r2SCAN+U gives Mn1 O4 P1 in C2/c, no. 15 a field gradient Vzz (Mn) of -1.99 ×10²¹ V/m², a field gradient's asymmetry (Mn) of 0.25, a quadrupole coupling size (Mn) of 15.9 MHz, a highest NQR line (Mn) of 4.71 MHz, a field gradient Vzz (P) of 0.41 ×10²¹ V/m² and a field gradient's asymmetry (P) of 0.59.
r²SCAN predicts that Bi1 O6 Rb1 Ti2 in C2/c, no. 15 has a field gradient Vzz (Rb) of 5.06 ×10²¹ V/m², a field gradient's asymmetry (Rb) of 0.80, a quadrupole coupling size (Rb) of 16.3 MHz, a highest NQR line (Rb) of 9.00 MHz, a field gradient Vzz (Bi) of -47.5 ×10²¹ V/m² and a field gradient's asymmetry (Bi) of 0.21.
r²SCAN predicts that CaTaBO5 in C2/c has a field gradient Vzz (Ca) of 6.97 ×10²¹ V/m², a field gradient's asymmetry (Ca) of 0.86, a quadrupole coupling size (Ca) of 6.87 MHz, a highest NQR line (Ca) of 1.36 MHz, a field gradient Vzz (Ta) of -26.5 ×10²¹ V/m² and a field gradient's asymmetry (Ta) of 0.85.
r2SCAN+rVV10 gives Ag1 K1 Lu1 Te3 in P21/m, no. 11 a field gradient Vzz (Lu) of -7.14 ×10²¹ V/m², a field gradient's asymmetry (Lu) of 0.75, a quadrupole coupling size (Lu) of 602 MHz and a highest NQR line (Lu) of 121 MHz.
r²SCAN predicts that Cu2 Li2 S4 Ti1 in I-42m, no. 121 has a field gradient Vzz (Li) of -0.023 ×10²¹ V/m², a field gradient's asymmetry (Li) of 0.44, a quadrupole coupling size (Li) of 0.022 MHz, a highest NQR line (Li) of 0.011 MHz, a field gradient Vzz (Cu) of -1.26 ×10²¹ V/m² and a field gradient's asymmetry (Cu) of 0.43.
r2SCAN+rVV10 predicts that C10H16O10Zn in P-1, no. 2 has a field gradient Vzz (Zn) of -2.65 ×10²¹ V/m², a field gradient's asymmetry (Zn) of 0.91, a quadrupole coupling size (Zn) of 7.81 MHz and a highest NQR line (Zn) of 2.10 MHz.
r²SCAN gives ScCo3B in Pm-3m a field gradient Vzz (Sc) of 0.69 ×10²¹ V/m², a field gradient's asymmetry (Sc) of 0.00, a quadrupole coupling size (Sc) of 3.65 MHz, a highest NQR line (Sc) of 0.782 MHz, a field gradient Vzz (Co) of -7.33 ×10²¹ V/m² and a field gradient's asymmetry (Co) of 0.12.
r²SCAN gives MnAu6Zn12 in R-3 a field gradient Vzz (Mn) of 1.01 ×10²¹ V/m², a field gradient's asymmetry (Mn) of 0.00, a quadrupole coupling size (Mn) of 8.02 MHz and a highest NQR line (Mn) of 2.41 MHz.
r²SCAN predicts that Co4 Ga1 V3 in P4/mmm, no. 123 has a field gradient Vzz (Co) of -0.43 ×10²¹ V/m², a field gradient's asymmetry (Co) of 0.33, a quadrupole coupling size (Co) of 4.33 MHz, a highest NQR line (Co) of 0.917 MHz, a field gradient Vzz (Ga) of 0.62 ×10²¹ V/m² and a field gradient's asymmetry (Ga) of 0.00.
r2SCAN+U+rVV10 predicts that F19 Mg1 O5 V6 in P1, no. 1 has a field gradient Vzz (Mg) of -1.24 ×10²¹ V/m², a field gradient's asymmetry (Mg) of 0.64, a quadrupole coupling size (Mg) of 5.99 MHz and a highest NQR line (Mg) of 1.68 MHz.
r²SCAN gives Ga2 Mg1 Pd1 Sc4 in R-3m, no. 166 a field gradient Vzz (Mg) of -0.51 ×10²¹ V/m², a field gradient's asymmetry (Mg) of 0.00, a quadrupole coupling size (Mg) of 2.45 MHz, a highest NQR line (Mg) of 0.736 MHz, a field gradient Vzz (Pd) of 5.52 ×10²¹ V/m² and a field gradient's asymmetry (Pd) of 0.00.
r²SCAN predicts that CaBi2F8 in I4/mmm has a field gradient Vzz (Ca) of -1.31 ×10²¹ V/m², a field gradient's asymmetry (Ca) of 0.00, a quadrupole coupling size (Ca) of 1.29 MHz, a highest NQR line (Ca) of 0.277 MHz, a field gradient Vzz (Bi) of 7.62 ×10²¹ V/m² and a field gradient's asymmetry (Bi) of 0.00.